{"compound": "Nb3IrRu2", "space_group": "P4/mmm", "method": "PET-OMat-S (machine-learned potential)", "shear modulus (VRH average) [GPa]": 62.07, "Young's modulus E in the Hill approximation [GPa]": 170.7, "C11 [GPa]": 320.5, "C12 [GPa]": 156.2, "C13 [GPa]": 188.1, "C33 [GPa]": 351.0}
{"compound": "AsIn₃PSb", "space_group": "Cm", "method": "PET-OMAD-S (machine-learned potential)", "shear modulus (VRH average) [GPa]": 24.10, "Young's modulus E in the Hill approximation [GPa]": 62.67, "ν_VRH": 0.300, "hardness (Vickers, empirical estimate) [GPa]": 3.640, "longitudinal acoustic velocity (polycrystalline average) [km/s]": 3.941, "transverse wave speed cT in a polycrystalline solid [km/s]": 2.106}